Calculated properties

We ran HSE06 on Na4CdAs2 in R-3m, #166 (under biaxial strain of +1.2% in the (0001) plane) and found that its lattice parameter a is 5.198 Å, its c-axis lattice parameter is 26.28 Å, its calculated density is 2.870 g cm⁻³, its mean distance to the closest neighbouring atom is 2.786 Å, its shortest As–neighbor distance in the first coordination shell is 2.491 Å and its distance from As to its farthest first-shell neighbor is 2.491 Å. We ran rev-vdW-DF2 on MnS2 in P-3m1 and found that its lattice parameter a is 3.318 Å, its c-axis lattice parameter is 5.334 Å, its calculated density is 3.887 g cm⁻³, its mean distance to the closest neighbouring atom is 2.323 Å, its shortest S–neighbor distance in the first coordination shell is 2.323 Å and its distance from S to its farthest first-shell neighbor is 2.323 Å. When MnS2 (pyrite, Pa-3) is measured, the density is 3.4835 g/cm³ (293 K, X-ray lattice constant).